Calculated properties

Q: What does r2SCAN give for Hf6CuP2 in P-62m, No. 189?
A: The imaginary part of the interband dielectric function at 0.5 eV is 38, the imaginary part of the interband dielectric function at 0.75 eV is 23, the imaginary part of the interband dielectric function at 1 eV is 21, the imaginary part of the interband dielectric function at 1.25 eV is 26, the imaginary part of the interband dielectric function at 1.5 eV is 26 and the imaginary part of the interband dielectric function at 2 eV is 22.

Q: What does r2SCAN give for Sr2Au7Zn in P-4m2, No. 115?
A: The imaginary part of the interband dielectric function at 0.5 eV is 107, the imaginary part of the interband dielectric function at 0.75 eV is 41, the imaginary part of the interband dielectric function at 1 eV is 27, the imaginary part of the interband dielectric function at 1.25 eV is 19, the imaginary part of the interband dielectric function at 1.5 eV is 15 and the imaginary part of the interband dielectric function at 2 eV is 8.4.

Q: What does r2SCAN give for LaNi2SnSb in P4/nmm, No. 129?
A: The La-site Vzz is 3.42 ×10²¹ V/m², the ηQ(La) is 0.00, the La quadrupolar coupling magnitude is 17.0 MHz, the highest ν_NQR(La) is 3.65 MHz, the Sn-site Vzz is -14.5 ×10²¹ V/m² and the ηQ(Sn) is 0.00.

Q: What does r²SCAN+U give for SrFeAlO4 in I-4, No. 82?
A: The shortest Al–O bond length is 1.77 Å, the shortest Fe–O bond length is 1.87 Å and the shortest Sr–O bond length is 2.53 Å.